{"formula": "Er2MgCu2", "sg": "P4/mbm", "xc": "r2SCAN", "ρ [g/cm³]": 7.81, "ΔE vs. competing phases [meV/atom]": -20, "electronic DOS g(E_F) [per eV per atom]": 0.97}
{"formula": "Nd5ErS8", "sg": "I-4", "xc": "r2SCAN+rVV10", "remark": "4f moments left out", "magnetization M [μB/atom]": 0.00}
{"formula": "Ta5W", "sg": "C2/m", "xc": "r2SCAN", "compression modulus [GPa]": 217}
{"formula": "orthorhombic SmCrO3(121) slab", "xc": "r2SCAN", "remark": "on (121), N next to Cr and Sm, H to O", "r2SCAN dissociative adsorption energy of NH3 (adjacent fragments) [eV]": -1.05}